First-principles data

| formula | case | method | remark | core-level Si 2p3/2 binding energy (from the vacuum level of the adsorbate-free surface, calibrated to one measured line) [eV] | core-level Si 2p3/2 binding-energy shift (relative to the substrate's own line) [eV] |
|---|---|---|---|---|---|
| unpassivated silicon (100) in the p(2×2) tilted-dimer structure | surface Si atom (bonded to 3 Si, and to Cl of the adsorbate; 0.3 Å below the adsorbate-free surface's top heavy atom) beside reacted BCl3 (split into BCl2 (on Si) and Cl (on Si)), adsorbed at a surface density of 0.85 × 10¹⁴ per cm² | HSE06 ΔSCF on r2SCAN+rVV10 geometries | its lab check passed, but had no case like this; other products may be lower | 105.17 | 0.88 |
| α-cristobalite SiO2 (101) with silanol number αOH = 4.9 nm⁻² (single silanols) | Si atom (in C4H12NOSi; bonded to H, O and N, and to O of the surface) of the adsorbed product of the step O-SiH2(NEt2)* + N2O → O-SiH(NEt2)(OH)* + N2 (earlier: SiH2(NEt2)2 binds at O-H and loses NEt2 as HNEt2), adsorbed at a surface density of 0.61 × 10¹⁴ per cm² | HSE06 ΔSCF on r2SCAN+rVV10 geometries | its lab check passed, but had no case like this; the product may have lower forms | 107.61 | -1.08 |